{"formula": "amorphous In-Ga-Zn-O (In:Ga:Zn = 1:3:6)", "case": "O atom (of a hydroxyl; neighbours Zn at 1.98 Å (which has 5 O), Ga at 2.02 Å (5 O); H at 0.964 Å; 0.96 Å from the defect) at interstitial H (charge -1; as a hydroxyl; nearest metals Zn at 2.5 Å, Ga at 2.5 Å, In at 2.6 Å, Zn at 2.6 Å and Zn at 2.9 Å)", "xc": "r²SCAN", "remark": "not checked against measurements; a learned potential made the glass; metals trap two of the electrons, and in HSE06 such forms are almost never as stable as charge +1; includes a lasting rearrangement of the glass; without the cell's charged background, about 0.2 eV higher per unit of positive charge; with the core hole its sign may differ", "O 1s binding energy shift in the initial-state approximation, relative to the O mean in the pristine film [eV]": 0.03, "initial-state O 1s core-level binding energy shift relative to the same atom in the defect-free structure [eV]": 0.47}
{"formula": "bare W(110) as against amorphous SiO₂ with 4.1 × 10¹⁴ OH/cm²", "case": "initial uptake of tricarbonyl(trimethylenemethane)ruthenium after the inhibitor aniline (100 Pa; a layer with a one-molecule gap in each cell wherever it stays), precursor at 10 Pa", "xc": "transition-state theory on rev-vdW-DF2//r²SCAN+rVV10 (no better than guessing on published processes)", "remark": "this method missed its lab check on sticking probabilities; first steps on ideal surfaces, not a film's selectivity; one patch of a glass that a learned potential made; the reference surface relaxed to a lower form; the slab has a lower form; this approach missed its lab check on selectivity; uptake on W(110) may be too high", "log10 of the uptake rate ratio of W(110) to SiO₂ at 150 °C": 8.7}
{"formula": "W in place of one Mo atom 5.2 Å below the Mo(111) surface", "xc": "rev-vdW-DF2", "W z-coordinate relative to the top atoms of the clean slab (positive towards vacuum) [Å]": -5.19, "W off-centering distance [Å]": 0.00, "nearest-neighbor W–Mo distance [Å]": 2.64, "partial charge on W from Bader analysis [e]": -0.15, "largest host-lattice atomic displacement u_max [Å]": 0.01}
{"formula": "reaction Ru(acac)2(CO)2* → Ru(acac)2(CO)* + CO* on Ru/Si-terminated CsCl-type RuSi(110)", "case": "acac: acetylacetonate", "xc": "rev-vdW-DF2", "remark": "this method missed its lab check", "activation energy (Ea) relative to the adsorbed reactant state [eV]": 0.32, "Ea,app (from the gas-phase reactant) [eV]": -0.67}
{"formula": "gas-phase reaction GeEt4 → GeHEt3 + C2H4", "xc": "ωB97M(2)//PBE0-D3(BJ)", "remark": "not checked against measurements", "heat of reaction at 298 K (ΔH, negative if exothermic) [kJ/mol]": 118.7}
{"formula": "H interstitial in low-density amorphous InGaZnO₄ (5.53 g/cm³)", "case": "mean over O sites bonded to 1 In + 3 Zn", "xc": "r²SCAN", "remark": "a learned potential made the glass; not checked against measurements", "ΔE vs the average O site for the +1 charge state [eV]": 0.05}
{"formula": "H-covered Si(001)-2×1, with one Ga atom as the first atom's partner in its dimer", "case": "reaction H* + H* → H2(g) (recombinative desorption) at neighbouring atoms of two dimers in one row (Si-H and Si-H), no H on Ga, 2.36 nm² cell", "xc": "rev-vdW-DF2//r²SCAN+rVV10", "remark": "r2SCAN+rVV10 missed its lab check on barriers", "activation energy barrier (Ea) [eV]": 2.03, "reverse reaction barrier relative to the adsorbed product state [eV]": -0.08, "overall kinetic barrier for reaction and desorption (largest cumulative climb between any state and a later one) [eV]": 2.19}
{"formula": "Si dangling bond (three O back bonds) near the SiO₂/Si(001) interface (model 3)", "case": "3.6 Å into the amorphous SiO2 from interface 2, total charge 0, reaction: Si• + HF → Si-F + H", "xc": "r²SCAN", "remark": "one path at one site in one model; the released atom ends up bonded, not free; not checked against measurements", "forward energy barrier [eV]": 1.01}
{"formula": "Si(111), with one F on each top Si atom", "case": "etch step (*Si)3SiF + FNO(g) → (*Si)2SiF2 + *Si(NO) (FNO breaking the Si-Si back bond), 1.15 nm² cell", "xc": "r²SCAN+rVV10", "remark": "other bonds change too", "zero-point energy correction to the reaction energy, from separated reactants to product [eV]": 0.07}
{"formula": "a-InGaO (In:Ga = 1:1)", "case": "In atom (with a share of the trapped electrons; neighbours O at 2.08, 2.11 and 2.27 Å; nearest metal Ga at 2.65 Å; 1.47 Å from the defect) at an O vacancy holding one H (charge -1; as H on metal; the missing O was bonded to 1 In and 2 Ga; nearest metals In at 1.5 Å, Ga at 1.7 Å, Ga at 2.7 Å, Ga at 3.5 Å and In at 3.7 Å)", "xc": "r²SCAN", "remark": "a learned potential made the glass; metals trap two of the electrons, and in HSE06 such forms are almost never as stable as charge +1", "increase in s-electron count within the atomic sphere relative to the same atom without the defect": 0.19}
{"formula": "Ba₂NaO", "sg": "Cmme, orthorhombic", "case": "r2SCAN structure, axes a < c < b", "xc": "LAK", "remark": "without dispersion, so weakly bound layers or chains may lie too far apart", "(ρ₀λ)_a, constant mean free path [×10⁻¹⁶ Ω m²]": 39.6, "(ρ₀λ)_b, constant mean free path [×10⁻¹⁶ Ω m²]": 33.2, "ρ₀λ product along c (constant mean free path approximation) [×10⁻¹⁶ Ω m²]": 48.2, "ρ0λ from the directionally averaged conductivity in the constant-mean-free-path approximation [×10⁻¹⁶ Ω m²]": 39.4}
{"formula": "H interstitial at the coincidence-lattice interface between Si-terminated CoSi₂(111) and Ru(0001)", "case": "one solute atom per 0.86 nm², matched at 7:13 surface cells, rotated by 5.2°, Ru strained by 2% and 2%", "xc": "RPBE", "remark": "the same calculation in r2SCAN missed its lab check; an idealized interface, with no sites tried inside the Ru; the conductor would break within itself first", "Rice-Wang strengthening energy per solute atom (positive = strengthening, negative = embrittling), solute remaining on the CoSi₂ surface [eV]": -0.42}
{"formula": "ordered GeSe₀.₇₅S₀.₂₅", "sg": "P-1, triclinic", "case": "aluminum interstitial, an ordered alloy", "xc": "r²SCAN+rVV10", "distance between Al and its nearest neighbor S in the +3 charge state [Å]": 2.24, "distance between Al and its nearest neighbor S in the +1 charge state [Å]": 2.25}
{"formula": "gas-phase dissociative electron attachment e⁻ + SbH2(OiPr) → SbH2 + OiPr⁻", "xc": "ωB97M-V//ωB97X-D3(BJ)", "remark": "not checked against measurements", "thermochemical threshold at 0 K [eV]": 1.00}
{"formula": "isolated neutral Ar–Zn diatomic system", "case": "lowest electronic state found", "xc": "scalar-relativistic r²SCAN", "energy of the highest occupied orbital at an internuclear distance of 1.8 Å [eV]": -4.39, "energy of the highest occupied orbital at an internuclear distance of 2 Å [eV]": -4.72, "energy of the highest occupied orbital at an internuclear distance of 2.2 Å [eV]": -5.06, "energy of the highest occupied orbital at an internuclear distance of 2.4 Å [eV]": -5.36, "energy of the highest occupied orbital at an internuclear distance of 2.6 Å [eV]": -5.61, "energy of the highest occupied orbital at an internuclear distance of 2.8 Å [eV]": -5.81}
{"formula": "beta-Si₃N₄", "case": "vacancy-phosphorus pair (V_N–P_Si), charge +1, spin 1/2, on the N site with 3 Si at a mean 1.74 Å, about C1 symmetry, nucleus: N with 1 P at 1.68 Å and 2 Si at 1.76 to 1.77 Å, 1.68 Å from the atom with the most spin", "xc": "HSE", "remark": "this charge is never the stable one", "p-orbital spin population in the atom's PAW sphere [electrons]": 0.049}
{"formula": "diamond-cubic Ge", "sg": "Fd-3m", "case": "O on Ge's site, at the measured lattice, charge 0, atom: Ge with 1 O at 1.85 Å and 3 Ge at 2.44 to 2.56 Å, 1.9 Å from the defect", "xc": "r²SCAN", "ground-state partial charge on germanium from Bader analysis [e]": 0.58, "Ge Bader charge variation ΔQ with respect to the perfect lattice [e]": 0.58}
{"formula": "polar orthorhombic (Pca21) HfO2 with Te on 3.12% of the cation sites", "case": "stress-free, one quasi-random Hf31TeO64 cell", "xc": "GGA-PBEsol", "remark": "not checked against measurements", "lattice constant a [Å]": 5.240, "cell parameter b [Å]": 5.026, "lattice parameter c [Å]": 5.048}
{"formula": "TaSi₂", "sg": "P6₂22, hexagonal", "case": "copper diffusing by the vacancy mechanism, on Si's site, paired with a vacancy of Si", "xc": "optB86b-vdW on r²SCAN geometries", "remark": "not checked against measurements; activation energies built on it missed their lab check", "activation energy for migration in three dimensions [eV]": 0.98, "highest saddle-point energy for solute jumps, relative to the most stable solute–vacancy pair [eV]": 1.00}
{"formula": "dissociation of adsorbed CH₃NC(CH₃)NCH into adsorbed CH₃NC(CH₃)NC and H on Ru(10-15)", "xc": "rev-vdW-DF2", "remark": "not checked against measurements", "ΔE of reaction with adsorbates at infinite separation [eV]": -0.46}
{"formula": "reaction Ru(EtCp)2* → Ru(cyclo[C(CHCH3)CHCHCHCH])(EtCp)* + H* on Al-terminated RuAl(100)", "xc": "harmonic transition-state theory on rev-vdW-DF2", "remark": "this method missed its lab check on barriers", "decadic logarithm of the forward rate coefficient in s⁻¹ at 200 °C": 1.5, "decadic logarithm of the forward rate coefficient in s⁻¹ at 300 °C": 3.5, "decadic logarithm of the forward rate coefficient in s⁻¹ at 400 °C": 4.8, "reactive sticking coefficient at 300 °C (log10)": -7.9}
{"formula": "amorphous SiO₂ surface bearing 4.1 OH groups per nm²", "case": "reaction [C2F3O2]* + Ru(EtCp)2 → EtCp* + [C2F3O2]Ru(EtCp) (Ru(EtCp)2 = bis(ethylcyclopentadienyl)ruthenium) at a full inhibitor layer of CF3COOH (bound by CF3COOH + OH* → C2O2F3* + H2O; 3.4 per nm²), less one molecule per cell,, 1.45 nm² cell", "xc": "ωB97M-V//r²SCAN+rVV10", "remark": "not checked against measurements; one patch of a glass that a learned potential made; the separated products may be too high; the slab has a lower form", "ΔE, separated reactants → separated products [eV]": 2.84}
{"formula": "gaseous Hf(OB(OSiH3)2)(MeCp)2(CH3)", "xc": "ωB97X-D3(BJ)", "magnitude of the dipole moment [D]": 2.27}
{"formula": "amorphous In-Ga-Zn-O (In:Ga:Zn = 1:4:1)", "case": "In atom (bonded to 5 O; to 6 O without the defect; 2.50 Å from the defect) at an O vacancy holding one H (charge +1; as H on metal; the missing O was bonded to 1 In and 2 Ga; nearest metals Ga at 1.9 Å, In at 2.5 Å, Ga at 2.9 Å, Ga at 2.9 Å and Ga at 3.3 Å)", "xc": "r²SCAN", "remark": "such values missed their lab check, which had only other elements; a learned potential made the glass", "C_Q (e²qQ/h) of ¹¹⁵In [MHz]": 274, "asymmetry parameter η of the electric field gradient tensor": 0.27}